With PBEsol on HSE06 geometries, we obtain for a defect pair of Li on the Zn site and antisite Zn on the Ga sublattice (Li_Zn–Zn_Ga) in GaInO4Zn (P2/m) (Ga and Zn ordered in rows, charge +1, spin 3/2, about C1 symmetry, nucleus: Ga with 5 O at 1.87 to 2.14 Å, 1.91 Å from the atom with the most spin) (remark: the sign means little, as η is near 1) a quadrupole coupling eQVzz/h of ⁶⁹Ga of -8.94 MHz. With PW6B95-D3(BJ)//ωB97X-D3(BJ), we obtain for the gas-phase abstraction Cu(P(CH3)3)(acac) + NH2 → Cu(CH3C(O)CHC(CH2)O)(P(CH3)3) + NH3 (acac: acetylacetonate) (remark: the same calculation in ωB97M-V missed its lab check on activation energies) an activation enthalpy at 298 K (from separated reactants, doublet path) of 17.7 kJ/mol. Calculations on the aqueous cleavage of the Si-O bond of Si(OH)3-OSiH3 (a cluster model of SiO2) by H3PO4 (6 further explicit waters, etchant at 1 mol/L, associative path) with ωB97M-V/C-PCM//B3LYP-D4 (remark: this method missed its lab check; a structure keeps a stray imaginary mode) yield a Gibbs energy of the second intermediate relative to the separated reactants (adduct, 25 °C) of 67.0 kJ/mol. Calculations on the gas-phase reaction Si(OCH3)4 + HBr → SiBr(OCH3)3 + CH3OH with ωB97M-V//ωB97X-D3(BJ) (remark: this method missed its lab check on activation energies) yield an activation enthalpy at 298 K (from separated reactants, singlet path) of 65.8 kJ/mol.